Simulation summary

H-decorated V_As near the interface between Al<sub>2</sub>O<sub>3</sub> and cation-terminated In<sub>0.5</sub>Ga<sub>0.5</sub>As(001), 2.0 Å into the In<sub>0.5</sub>Ga<sub>0.5</sub>As from interface 1, its upper cation-terminated (001) face against Al<sub>2</sub>O<sub>3</sub> | HISS (remark: one site in one model; includes a wider rearrangement of the stack; the passivant doesn't stay bonded at the defect; not checked against measurements) | binding energy of H relative to a free H atom (positive if bound), charge state -1 before and after binding 1.25 eV | binding energy of H relative to a free H atom (positive if bound), charge state -2 before and after binding 2.76 eV
V_Si-H complex near the interface of SiO<sub>2</sub> on polar 4H-SiC faces, distance from interface 1 0.7 Å, within 4H-SiC, (0001) Si-face in contact with SiO<sub>2</sub> | HISS (remark: one site in one model; the defect moves or rebonds away from this site; includes a wider rearrangement of the stack; a broken-symmetry spin state; not checked against measurements) | binding energy of H relative to a free H atom (positive if bound), charge state +1 before and after binding 2.01 eV
O vacancy with added H near the amorphous SiO<sub>2</sub>/amorphous InGaZnO<sub>4</sub> interface (model 2), d<sub>int</sub> = 3.2 Å (in a-InGaZnO<sub>4</sub>, from interface #1) | HSE06 (remark: one site in one model; the defect moves or rebonds away from this site; an unsure charge correction; a lower structure may be missing; the passivant doesn't stay bonded at the defect; includes a wider rearrangement of the stack; not checked against measurements) | binding energy of H relative to a free H atom (positive if bound), charge state +2 before and after binding 1.17 eV | dissociation energy for release of a free H atom, E<sub>F</sub> = E<sub>VBM</sub> of a-InGaZnO<sub>4</sub> 5.18 eV | energy released on binding a free H atom, with the Fermi level at mid-gap of amorphous InGaZnO<sub>4</sub> 3.87 eV | binding energy of H relative to a free H atom (positive if bound), Fermi level at the CBM of amorphous InGaZnO<sub>4</sub> 2.56 eV
W on Zn's site with added H near the interface of amorphous HfO2 on amorphous InGaZn4O7, 2.7 Å into the amorphous InGaZn4O7 from interface 1 | r2SCAN (remark: one site in one model; includes a wider rearrangement of the stack; an unsure charge correction; its depth differs with its charge; not checked against measurements) | binding energy of H relative to a free H atom (positive if bound), charge state +4 before and after binding 2.25 eV | dissociation energy for release of a free H atom, E<sub>F</sub> = E<sub>VBM</sub> of a-InGaZn<sub>4</sub>O<sub>7</sub> 3.94 eV | energy released on binding a free H atom, with the Fermi level at mid-gap of amorphous InGaZn<sub>4</sub>O<sub>7</sub> 3.28 eV | binding energy of H relative to a free H atom (positive if bound), Fermi level at the CBM of amorphous InGaZn<sub>4</sub>O<sub>7</sub> 2.62 eV